Calculated properties

| formula | space group | functional | quadrupole coupling size (Sr) [MHz] | highest NQR line (Sr) [MHz] | field gradient Vzz (Bi) [×10²¹ V/m²] | field gradient's asymmetry (Bi) | quadrupole coupling size (Bi) [MHz] | highest NQR line (Bi) [MHz] |
|---|---|---|---|---|---|---|---|---|
| LiSrBiS3 | P21/m | r2SCAN | 19.4 | 3.16 | -11.7 | 0.43 | 119 | 19.5 |